formula  case  method  remark  result
underdense amorphous InGaZnO₄ of density 4.75 g/cm³  O atom (bonded to 3 In; 2.87 Å from the defect) at interstitial H (charge -1; as a hydroxyl; nearest metals Zn at 2.3 Å, Ga at 2.3 Å, In at 2.6 Å, In at 2.8 Å and In at 2.8 Å)  r2SCAN  such values missed their lab check; a learned potential made the glass; it may ionize in a larger cell; metals trap two of the electrons, and in HSE06 such forms are almost never as stable as charge +1; includes a lasting rearrangement of the glass  NQCC C_Q for ¹⁷O 5.82 MHz; ηQ 0.34
amorphous In-Ga-Zn oxide (In:Ga:Zn = 2:1:1)  O atom (bonded to 1 In and 3 Zn at 1.94 to 2.18 Å), defect-free, quenched sample 3  r²SCAN with semicore states  such values missed their lab check; a learned potential made the glass  NQCC C_Q for ¹⁷O -1.80 MHz
a-Ga₂O₃  O atom (bonded to 3 Ga; 2.00 Å from the defect) at interstitial H (charge -1; as a hydroxyl; nearest metals Ga at 2.6 Å, Ga at 2.6 Å, Ga at 2.8 Å, Ga at 2.9 Å and Ga at 3.1 Å)  LAK on r²SCAN geometries  such values missed their lab check; a learned potential made the glass; metals trap two of the electrons, and in HSE06 such forms are almost never as stable as charge +1; includes a lasting rearrangement of the glass  NQCC C_Q for ¹⁷O 3.28 MHz